Calculated properties

Calculations on Be in an interstitial position (Beᵢ) in Si (charge +1, spin 1/2, about D3d symmetry, nucleus: Si with 4 Si at 2.35 to 2.36 Å, 5.92 Å from the atom with the most spin, mean of 2 alike) with r2SCAN on HSE06 geometries (remark: rough, as it's sensitive to the k-mesh; the isotropic part lacks core polarization) yield a ²⁹Si Fermi contact term of -5.92 MHz and a ²⁹Si anisotropic hyperfine parameter b (with A∥ = a + 2b) of -0.75 MHz.

Calculations on Ag on Si's site in 4H-SiC (space group P63mc) (4H polytype, charge -1, spin 1, on the hexagonal site of Si, about C3v symmetry, nucleus: Si with 4 C at 1.83 to 1.89 Å, 1.83 Å from the atom with the most spin, mean of 3 alike) with DD-PBE0 on HSE06 geometries (remark: the isotropic part lacks core polarization) yield a ²⁹Si Fermi contact term of 8.90 MHz and a ²⁹Si anisotropic hyperfine parameter b (with A∥ = a + 2b) of 0.17 MHz.

Calculations on substitutional Tc on the Si site (Tc_Si) in β-Si₃N₄ (charge -2, spin 1/2, about C1 symmetry, nucleus: Si with 4 N at 1.65 to 1.78 Å, 2.6 Å from the atom with the most spin) with PBEsol on HSE06 geometries (remark: the isotropic part lacks core polarization) yield a ²⁹Si Fermi contact term of -4.46 MHz and a ²⁹Si anisotropic hyperfine parameter b (with A∥ = a + 2b) of -1.11 MHz.

Calculations on a pair made of substitutional B on the Si site and Li in an interstitial position (B_Si–Liᵢ) in α-quartz SiO₂ (charge +1, spin 1/2, about C1 symmetry, nucleus: Si with 4 O at 1.59 to 1.67 Å, 1.67 Å from the atom with the most spin) with PBEsol on HSE06 geometries (remark: the isotropic part lacks core polarization) yield a ²⁹Si Fermi contact term of 32.3 MHz and a ²⁹Si anisotropic hyperfine parameter b (with A∥ = a + 2b) of -0.64 MHz.